At the MACE-MPA-0 (machine-learned potential) level, TiNi6Ga (P4/mmm) shows an E_form of -0.40 eV atom⁻¹.
According to HSE, CsMg2Cd2As3 (Pmmm) has an E_form of -0.57 eV atom⁻¹.
At the SevenNet-0 (machine-learned potential) level, CaP2O4 (I4/mmm) shows an E_form of -1.61 eV atom⁻¹.
At the BLYP level, MnCr2GeSe6 (R3) (remark: doubtful: it includes the strain energy of another functional's geometry) shows an E_form of -0.36 eV atom⁻¹.
According to rMS-RPBEl, AgPAsN (C2) (C2 order with 36% unlike pairs) (remark: doubtful: it includes the strain energy of another functional's geometry) has an E_form of 0.23 eV atom⁻¹.
At the DFT-LDA level, Ca4Pd3Zn (Pmm2) (remark: doubtful: it includes the strain energy of another functional's geometry) shows an E_form of -0.56 eV atom⁻¹.
According to PET-OMat-S (machine-learned potential), ordered Ta0.5Nb0.5As (Imm2) has an E_form of -0.59 eV atom⁻¹.
At the r2SCAN+rVV10 level, TiPt2S6 (P-31m) shows an E_form of -0.80 eV atom⁻¹.